Within r2SCAN+rVV10, P-6m2 MoP(0001) on Pnna SnWO4(010) (remark: this method failed a lab check: work of separation) is found to have an ideal work of separation of 1.57 J/m^2.
the ferroelectric orthorhombic HfO2(110)/cubic BaSnO3(110) interface was studied in r2SCAN+rVV10, where its ideal work of separation equals 2.25 J/m^2, its minimum atom–atom distance between film and substrate equals 1.98 Å and its interface dipole equals -0.49 eV.
the cubic LaMg(110)/cubic ZnS(110) interface was studied in r2SCAN+rVV10 (remark: this method failed a lab check: work of separation), where its ideal work of separation equals 1.86 J/m^2.
P4/mbm KAlF4(001) on Fm-3m ZrO2(110) was studied in r2SCAN+rVV10, where its ideal work of separation equals 0.53 J/m^2, its minimum atom–atom distance between film and substrate equals 2.38 Å and its interface dipole equals -2.52 eV.
Within r2SCAN+rVV10, the fcc Rh(100)/4H SiC(10-10) interface (remark: this method failed a lab check: work of separation) is found to have an ideal work of separation of 3.99 J/m^2.
Ga(010) on top of TiO2-terminated SrTiO3(001) was studied in r2SCAN+rVV10 (remark: this method failed a lab check: a work of adhesion's change between two substrates), where its ideal work of separation equals 0.78 J/m^2, its work of adhesion Wad (at most 2γ_metal) equals 0.78 J/m^2 and its Young–Dupré contact angle equals 114 °.
Within r2SCAN+rVV10, the cubic ScPtSb(110)/orthorhombic ZrGeTe4(010) interface is found to have an ideal work of separation of 0.61 J/m^2, a minimum atom–atom distance between film and substrate of 2.56 Å and an interface dipole of -0.42 eV.
Co(0001) on top of corundum-structured Ga2O3(0001) was studied in r2SCAN+rVV10 (remark: this method failed a lab check: a work of adhesion's change between two substrates), where its ideal work of separation equals 1.39 J/m^2, its work of adhesion Wad (at most 2γ_metal) equals 1.39 J/m^2 and its Young–Dupré contact angle equals 117 °.
Within r2SCAN+rVV10, the tetragonal MnGa(001)/orthorhombic YGe(001) interface is found to have an ideal work of separation of 2.25 J/m^2 and a minimum atom–atom distance between film and substrate of 2.58 Å.
Within r2SCAN+rVV10, the tetragonal Ba3SiO5(001)/tetragonal WO3(001) interface is found to have an ideal work of separation of 1.42 J/m^2, a minimum atom–atom distance between film and substrate of 1.86 Å and an interface dipole of -4.33 eV.
Within r2SCAN+rVV10, the L10 MnPt(110)/cubic MgAu(110) interface is found to have an ideal work of separation of 2.62 J/m^2, a minimum atom–atom distance between film and substrate of 2.57 Å and a ΔΦ (MnPt relative to MgAu) of 0.41 eV.
Within r2SCAN+rVV10, the cubic CoSi2(111)/rhombohedral Ga2O3(0001) interface (remark: this method failed a lab check: work of separation) is found to have an ideal work of separation of 1.32 J/m^2.
Within r2SCAN+rVV10, Pd(111) on top of Sr-terminated SrHfO3(101) (remark: this method failed a lab check: a work of adhesion's change between two substrates) is found to have an ideal work of separation of 1.14 J/m^2, a work of adhesion Wad (at most 2γ_metal) of 1.14 J/m^2 and a Young–Dupré contact angle of 113 °.
Pnnm Pd2B(110) on P63/mmc Tb(0001) was studied in r2SCAN+rVV10, where its ideal work of separation equals 3.30 J/m^2, its minimum atom–atom distance between film and substrate equals 2.71 Å and its ΔΦ (Pd2B relative to Tb) equals 1.08 eV.
Within r2SCAN+rVV10, Fm-3m Al(111) on Fm-3m DyH2(111) is found to have an ideal work of separation of 1.51 J/m^2, a minimum atom–atom distance between film and substrate of 2.08 Å and a ΔΦ (Al relative to DyH2) of 1.13 eV.
Within r2SCAN+rVV10, the trigonal Ge2Sb2Te5(0001)/tetragonal Bi2O2Se(103) interface is found to have an ideal work of separation of 0.39 J/m^2, a minimum atom–atom distance between film and substrate of 3.17 Å and an interface dipole of -0.02 eV.